Calculations on the reaction O-[C3H9Si]* + Ru(EtCp)2 → O-Ru(EtCp)* + [C3H9Si]EtCp (Ru(EtCp)2 = bis(ethylcyclopentadienyl)ruthenium) at a full inhibitor layer of (dimethylamino)trimethylsilane (bound by SiMe3(NMe2) + H* → SiC3H9* + C2H7N; 2.7 per nm²) on amorphous Al₂O₃ surface with an OH density of 7.2 nm⁻² (lateral cell area 1.11 nm², under 10 Pa of gas) with transition-state theory on ωB97M-V//r2SCAN+rVV10 (remark: not checked against measurements; a higher saddle may lie on the way; from a constrained structure, not a true saddle; one patch of a glass that a learned potential made; the slab has a lower form; with estimated vibrations) yield a log10 of the net rate per site in s⁻¹, ignoring competing reactions (150 °C) of -43.6, a log10 of the net rate per site in s⁻¹, ignoring competing reactions (250 °C) of -35.5 and a log10 of the net rate per site in s⁻¹, ignoring competing reactions (350 °C) of -30.1.

With PBEsol (partly with r2SCAN force constants) + T-matrix and Boltzmann transport, we obtain for Pt_C in 3C-silicon carbide (F4̄3m) (1 × 10²⁰ neutral defects per cubic centimeter) (remark: the same calculation in r2SCAN missed its lab check; from a small supercell, whose images affect the defect strongly) a lattice thermal conductivity at 300 K (free paths limited by boundaries to 20 nm) of 28.0 W/(m K), a lattice thermal conductivity at 300 K (free paths limited by boundaries to 100 nm) of 57.9 W/(m K) and a lattice thermal conductivity at 300 K (free paths limited by boundaries to 1000 nm) of 85.5 W/(m K).

Calculations on CH₃OH on Ru(101̄5) with detailed balance with unit sticking on rev-vdW-DF2 (remark: this method missed its lab check on binding energies) yield a log10 of the desorption rate constant in s⁻¹ (200 °C) of 5.9, a log10 of the desorption rate constant in s⁻¹ (300 °C) of 7.6 and a log10 of the desorption rate constant in s⁻¹ (400 °C) of 8.8.

Calculations on gaseous SnMe3(dmae)⁻ (doublet, anion of: (2-dimethylaminoethoxo)trimethyltin) with ωB97X-D3(BJ) (remark: the ion is at best metastable) yield a smallest C-Sn-N angle of 86 degrees, a largest C-Sn-N angle of 150 degrees, a smallest C-Sn-O angle of 89 degrees, a largest C-Sn-O angle of 167 degrees and a N-Sn-O angle of 23 degrees.

With HSE06 hybrid DFT, we obtain for Nb substitutional at the W site of freestanding single-layer 2H-WS₂ (remark: depends on the cell's size; such values missed their lab check) a transition level above valence band (+1/0) of -0.25 eV, a transition level below conduction band (+1/0) of 2.61 eV and a transition level relative to the vacuum level (+1/0) of -6.37 eV.

Calculations on the reaction MoH2Cp2* → MoH2(Cp)* + (Cp)* on Si-terminated hexagonal MoSi2(10-11) with rev-vdW-DF2 (remark: this method missed its lab check; DFT didn't follow the whole path) yield an activation barrier from the adsorbed reactant of 1.19 eV and an energy of the transition state relative to the gas-phase reactant of -0.05 eV.

Calculations on the reaction [C6H6N]* + Hf(OtBu)4 → OtBu* + [C6H6N]Hf(OtBu)3 (Hf(OtBu)4 = tetrakis(tert-butoxo)hafnium) at a full inhibitor layer of aniline (bound by aniline + OH* → C6H6N* + H2O; 4.2 per nm²), less one molecule per cell, on amorphous HfO₂ surface with an OH density of 6.7 nm⁻² (lateral cell area 1.19 nm², under 10 Pa of gas) with transition-state theory on rev-vdW-DF2//r2SCAN+rVV10 (remark: not checked against measurements; an unconfirmed saddle; crowded by its periodic images; one patch of a glass that a learned potential made; with estimated vibrations) yield a log10 of the net rate per site in s⁻¹, ignoring competing reactions (150 °C) of -20.6, a log10 of the net rate per site in s⁻¹, ignoring competing reactions (250 °C) of -17.8 and a log10 of the net rate per site in s⁻¹, ignoring competing reactions (350 °C) of -16.0.

With r2SCAN meta-GGA, we obtain for an H atom (of a hydroxyl; nearest O at 1.046 and 1.45 Å; its O has Zn at 1.94 Å (which has 4 O), In at 2.13 Å (6 O), In at 2.31 Å (5 O)) at interstitial H (charge +1; as a hydroxyl; nearest metals Zn at 2.3 Å, Zn at 2.4 Å, In at 2.6 Å, In at 2.6 Å and In at 2.8 Å) in amorphous In-Ga-Zn-O (In:Ga:Zn = 3:1:2) (remark: such values missed their lab check, which had only other elements; a learned potential made the glass) a quadrupole coupling C_Q of ²H of 0.105 MHz and a field-gradient asymmetry η of 0.07.

With r2SCAN meta-GGA, we obtain for Niᵢ in rhombohedral aluminium fluoride (remark: a lower state may be missing) a unpaired electrons (charge +2) of 2, a unpaired electrons (charge +1) of 1, a unpaired electrons (charge 0) of 0.0, a unpaired electrons (charge -1) of 1, a unpaired electrons (charge -2) of 0.0 and a local moment on the Ni atom (charge +2, in its PAW sphere) of 1.77 μB.

With PBE0-D3(BJ)//ωB97X-D3(BJ), we obtain for the gas-phase ligand exchange Al(CH3CH(CH3)O)(CH3)2 + BH3 → AlH(CH3)2 + BH2OCH(CH3)2 (remark: not checked against measurements) a reaction enthalpy at 298 K of -20.1 kJ/mol.

Calculations on the initial uptake of Si2H6 with no inhibitor on bare buckled-dimer Si(100)-p(2×2) vs a-Al₂O₃ (7.2 OH/nm²) (under 10 Pa of precursor) with transition-state theory on HSE06-D3(BJ)//r2SCAN+rVV10 (no better than guessing on published processes) (remark: r2SCAN+rVV10 missed its lab check on sticking probabilities; first steps on ideal surfaces, not a film's selectivity; one patch of a glass that a learned potential made; the slab has a lower form; this approach missed its lab check on selectivity) yield a log10 of the uptake rate on bare Si over that on Al2O3 (400 °C) of 5.5.

With r2SCAN ΔSCF on r2SCAN+rVV10 geometries, we obtain for a Cl atom (in ClMoO2; bonded to Mo, and to Ti of the surface) of the adsorbed product of the step MoO2Cl2 → MoO2Cl* + Cl* on bare anatase TiO2(101) (coverage 0.86 per nm²) (remark: not checked against measurements; the product may have lower forms) a core-level Cl 2p3/2 binding-energy shift (relative to Cl bonded to Mo in gaseous MoO2Cl2) of -1.40 eV, an initial-state part of the Cl 2p3/2 shift (relative to Cl bonded to Mo in gaseous MoO2Cl2) of 0.01 eV and a final-state (screening) part of the Cl 2p3/2 shift (relative to Cl bonded to Mo in gaseous MoO2Cl2) of -1.41 eV.